At the HISS level, V_Al near the Al₂O₃/Al₀.₂₅Ga₀.₇₅N(0001) interface (in Al₀.₂₅Ga₀.₇₅N, 4.1 Å from interface 2 (Al₀.₂₅Ga₀.₇₅N (0001̄), N face, against Al₂O₃), 4 N neighbours) (remark: one site in one model; a metastable level in HSE06; a broken-symmetry spin state; the same calculation in HSE06 missed its lab check) shows a transition level above valence band of Al0.25Ga0.75N (+1/0) of 1.46 eV.